Simulation summary

crystal & symmetry & functional & magnetic moment [Bohr magnetons per atom] \\
\hline
KLaTeO5 & Pnma & r²SCAN & 0.00 \\